DFT results

rock-salt scandium monoantimonide (space group Fm-3m, no. 225); GGA-PBE; density of states within about 0.2 eV of the Fermi level 0.183 states/eV per atom; mean Fermi velocity 6.590 10⁵ m/s; shear modulus (Hill average) 35.79 GPa; Young's modulus (Hill average) 90.95 GPa; elastic constant C11 151.3 GPa; elastic constant C12 23.49 GPa
Gd2Pd7Si3 (space group P6/mmm, no. 191); PBE+U; net magnetic moment 1.2 μB/atom
B27 titanium monosilicide, 6 GPa; LDA (VWN); density of states within about 0.2 eV of the Fermi level 0.301 states/eV per atom
InGaO3 (space group Pnma, no. 62); r2SCAN+rVV10 (remark: doubtful); hole mass (harmonic mean over directions) 2.285 m_e